Calculated properties

Within B3LYP-D4/C-PCM, the second intermediate in the aqueous cleavage of the Si-N bond of Si(NH2)(OH)2-N(SiH3)2 (a cluster model of silicon nitride) by HF with H3PO4 (3 further explicit waters, etchant at 1 mol/L, its parts already together, associative path; at this point: adduct) is found to have a Si-N distance (bond to the leaving group) of 1.975 Å, a Si-F distance (new bond) of 1.637 Å and an angle between the new bond and the bond to the leaving group of 87 degrees.
Within r2SCAN, an O atom (bonded to 2 In and 1 Zn; to 3 In and 1 Zn without the defect; 2.53 Å from the defect) at an O vacancy holding one H (charge -1; as H on metal; the missing O was bonded to 3 In and 1 Zn; nearest metals Zn at 1.7 Å, In at 1.9 Å, In at 2.7 Å, Zn at 3.1 Å and In at 3.2 Å) in amorphous In-Ga-Zn oxide (In:Ga:Zn = 5:1:6) (remark: not checked against measurements; a learned potential made the glass; metals trap two of the electrons, and in HSE06 such forms are almost never as stable as charge +1; without the cell's charged background, about 0.2 eV higher per unit of positive charge; with the core hole its sign may differ) is found to have an initial-state O 1s binding-energy shift (relative to its element's mean in the defect-free film) of 0.19 eV and an initial-state O 1s binding-energy shift (relative to the same atom without the defect) of 0.16 eV.
Ga_As near the Al2O3/cation-terminated In0.5Ga0.5As(001) interface ((2 Ga, 2 In)-coordinated site in In0.5Ga0.5As, d = 7.9 Å from interface 2, lower cation-terminated (001) face in contact with Al2O3) was studied in r2SCAN (remark: one site in one model; not converged with the cell's size; the same calculation in HSE06 missed its lab check), where its effective correlation energy U (charge +1) equals 0.23 eV.
Within r2SCAN, a Σ7 (321)[-111] symmetric tilt boundary in fcc Al doped substitutionally with Pb (coverage of 1 Pb per 0.30 nm² of grain boundary, strained in tension perpendicular to the boundary at 0 K without Poisson contraction, 52-site bicrystal supercell with a smallest lateral dimension of 4.9 Å and boundaries separated by 14 Å) (remark: not checked against measurements; the boundary with Pb gave way in part first, so it may depend much on the loading steps) is found to have a change in the ideal tensile strength from the clean boundary's of -32.8 %.
Within harmonic transition-state theory on optB88-vdW//rev-vdW-DF2, the reaction SiH3N(CH3)2* → SiH2N(CH3)2* + H* on Si-terminated IrSi(011) (axes b < a < c) precovered with 3.8 N(CH3)2 per nm² (slab cell with a surface area of 1.57 nm²) (remark: the same calculation in rev-vdW-DF2 missed its lab check on clean surfaces' barriers; the layer rearranges into a higher form than its reference, and a lower one may exist; it may split as it lands; may be too fast, as any rise to the separated fragments isn't counted) is found to have a log10 of the forward rate constant in s⁻¹ (200 °C) of 10.0, a log10 of the forward rate constant in s⁻¹ (300 °C) of 10.4 and a log10 of the forward rate constant in s⁻¹ (400 °C) of 10.8.
A boron-on-gallium substitution adjacent to a sulfur-on-nitrogen substitution in wurtzite GaN (charge +1, atom: N with 1 B at 1.59 Å and 3 Ga at 1.99 to 2.03 Å, 1.6 Å from the defect) was studied in r2SCAN ΔSCF (remark: such values missed their lab check), where its core-level N 1s binding-energy shift (relative to the perfect crystal) equals 0.72 eV, its initial-state part of the N 1s shift (relative to the perfect crystal) equals 0.71 eV and its final-state (screening) part of the N 1s shift (relative to the perfect crystal) equals 0.01 eV.
Within HISS, an N dangling bond (backed by three Ga) near the interface of Si3N4 on GaN(1-100) (1.1 Å into the GaN from interface 2) (remark: one site in one model; the same calculation in HSE06 failed its lab check on Si and SiC) is found to have a transition level above valence band of GaN (0/-1) of 2.03 eV.
Rh(acac)3 adsorbed on Rh(211) precovered with 5.6 NH per nm² (1.78 nm² cell, acac: acetylacetonate) was studied in optB88-vdW//rev-vdW-DF2 (remark: the same calculation in rev-vdW-DF2 missed its lab check on clean surfaces), where its adsorption energy (negative if bound) equals -1.69 eV.